Formula, Method, Remark, Result
the Σ81 (778)[1-10] symmetric tilt grain boundary in bcc Mo, RPBE, the same calculation in r2SCAN missed its lab check, GBE (grain boundary energy) 1.877 J/m^2
(1 -1 0)/(-1 -5 2) asymmetric boundary (misorientation angle 47°) in CuAl2 (θ), RPBE, not checked against measurements; sensitive to the k-points, grain boundary energy (γgb) 0.43 J/m^2
the (22-41)[1-100] symmetric tilt grain boundary in hcp Ru, RPBE, the same calculation in r2SCAN missed its lab check, GBE (grain boundary energy) 1.719 J/m^2
asymmetrical [110] tilt boundary (-1 1 11)∥(-7 7 5) (55.9° misorientation) in NiAl with the CsCl structure, PBEsol, not checked against measurements, grain boundary energy (γgb) 1 J/m^2
the asymmetric 44.4° grain boundary (1 -11 5)/(-1 -1 1) (Σ21) in fluorite PtAl2, RPBE, not checked against measurements, grain boundary energy (γgb) 0.78 J/m^2
Σ41 (540)[001] symmetric tilt grain boundary in diamond-cubic Si, r²SCAN, not checked against measurements; may depend on the cell's size, GBE (grain boundary energy) 0.626 J/m^2; boundary excess volume Vxs per unit area -0.02 angstrom
Σ7 (321)[-111] symmetric tilt grain boundary in fcc Ir, r²SCAN, this method missed its lab check, grain boundary energy (γgb) 1.521 J/m^2; Vxs/A 0.28 angstrom
Σ19 (331)[1-10] symmetric tilt grain boundary in fluorite NiSi2, PBEsol, not checked against measurements, GBE (grain boundary energy) 0.634 J/m^2
Σ13 (320)[001] symmetric tilt grain boundary in rutile SnO2, r²SCAN, not checked against measurements; may depend on the cell's size, GBE (grain boundary energy) 1.752 J/m^2; boundary excess volume Vxs per unit area 0.07 angstrom
the asymmetric 41.0° grain boundary (1 -11 7)/(3 -3 1) (Σ57) in fcc Cu, PBEsol, not checked against measurements; a lower structure may exist, grain boundary energy (γgb) 1.02 J/m^2
(103) twin boundary in NiSi of MnP structure type, RPBE, not checked against measurements; a lower structure may exist, GBE (grain boundary energy) 0.674 J/m^2
Σ29 (730)[001] symmetric tilt grain boundary in bcc Nb, r²SCAN, this method missed its lab check; may depend on the cell's size, grain boundary energy (γgb) 1.238 J/m^2; Vxs/A 0.26 angstrom
Σ13 (320)[001] symmetric tilt grain boundary in rock-salt TaC, PBEsol, not checked against measurements, GBE (grain boundary energy) 2.348 J/m^2
CsCl-type RhAl containing a Σ17 (530)[001] symmetric tilt boundary, RPBE, not checked against measurements, GBE (grain boundary energy) 1.380 J/m^2
Σ27 (115)[1-10] symmetric tilt grain boundary in CsCl-type RuAl, PBEsol, not checked against measurements, GBE (grain boundary energy) 1.740 J/m^2
Σ33 (225)[1-10] symmetric tilt grain boundary in bcc Ta, r²SCAN, this method missed its lab check; may depend on the cell's size, grain boundary energy (γgb) 1.021 J/m^2; Vxs/A 0.21 angstrom
the Σ5 (210)[001] symmetric tilt grain boundary in rock-salt HfN, RPBE, not checked against measurements, GBE (grain boundary energy) 1.572 J/m^2
(31-43) twin boundary of HCP Zr, r²SCAN, this method missed its lab check; may depend on the cell's size, grain boundary energy (γgb) 0.618 J/m^2; Vxs/A 0.07 angstrom
Σ19 (532)[-111] symmetric tilt grain boundary in rock-salt MgO, PBEsol, not checked against measurements, GBE (grain boundary energy) 2.520 J/m^2
(321) twin boundary in C11b-structured MoSi2, PBEsol, not checked against measurements, GBE (grain boundary energy) 1.575 J/m^2
Σ67(337)[1-10] symmetric tilt boundary in an fcc Au bicrystal, RPBE, the same calculation in r2SCAN missed its lab check; a lower structure may exist; may depend on the cell's size, GBE (grain boundary energy) 0.226 J/m^2
Σ19 (331)[1-10] symmetric tilt grain boundary in rock-salt TiN, PBEsol, not checked against measurements, GBE (grain boundary energy) 2.397 J/m^2
"β-Sn symmetric tilt GB (rotation axis [010], GB plane (102))", r²SCAN, this method missed its lab check; r2SCAN puts another bulk phase lower; a lower structure may exist; may depend on the cell's size; sensitive to the k-points, GBE (grain boundary energy) 0.225 J/m^2; boundary excess volume Vxs per unit area 0.38 angstrom
Σ75 (7-51)[11-2] symmetric tilt grain boundary in fcc Al, RPBE, the same calculation in r2SCAN missed its lab check, GBE (grain boundary energy) 0.412 J/m^2